{"compound": "Ba2SnTe5", "space_group": "Pnma", "method": "r2SCAN+rVV10", "Fermi-level density of states [per eV per atom]": 0.063}
{"compound": "AsBa2Te5", "space_group": "Cm", "method": "r2SCAN+rVV10", "Fermi-level density of states [per eV per atom]": 0.28}
{"compound": "AgLa2Si3", "space_group": "Imm2", "method": "DFT-r2SCAN", "Fermi-level density of states [per eV per atom]": 0.49}
{"compound": "AuIn2S", "space_group": "R-3m", "method": "DFT-r2SCAN", "Fermi-level density of states [per eV per atom]": 0.28}
{"compound": "Y3CBi", "space_group": "Pm-3m", "method": "DFT-r2SCAN", "Fermi-level density of states [per eV per atom]": 0.58}
{"compound": "RbNaAl2Si2", "space_group": "P4mm", "method": "DFT-r2SCAN", "Fermi-level density of states [per eV per atom]": 0.16}
{"compound": "CsHgTe2", "space_group": "Cccm", "method": "r2SCAN+rVV10", "Fermi-level density of states [per eV per atom]": 0.28}
{"compound": "MoRu5", "space_group": "Cm", "method": "DFT-r2SCAN", "Fermi-level density of states [per eV per atom]": 0.81}
{"compound": "AgAlSrZn2", "space_group": "Imm2", "method": "DFT-r2SCAN", "Fermi-level density of states [per eV per atom]": 0.49}
{"compound": "BaCs2Pb4", "space_group": "Cmcm", "method": "DFT-r2SCAN", "Fermi-level density of states [per eV per atom]": 0.26}
{"compound": "AgPdSe2", "space_group": "R-3m", "method": "DFT-r2SCAN", "Fermi-level density of states [per eV per atom]": 0.45}
{"compound": "Au2C3Ti5", "space_group": "R-3m", "method": "DFT-r2SCAN", "Fermi-level density of states [per eV per atom]": 0.69}
{"compound": "GaLa2Si", "space_group": "Amm2", "method": "DFT-r2SCAN", "Fermi-level density of states [per eV per atom]": 0.50}
{"compound": "Ag3Al2Mg", "space_group": "P4/mmm", "method": "DFT-r2SCAN", "Fermi-level density of states [per eV per atom]": 0.23}
{"compound": "AlCa8Cu2", "space_group": "C2/m", "method": "DFT-r2SCAN", "Fermi-level density of states [per eV per atom]": 0.60}
{"compound": "MoTe6V2", "space_group": "C2/m", "method": "r2SCAN+rVV10", "Fermi-level density of states [per eV per atom]": 0.34}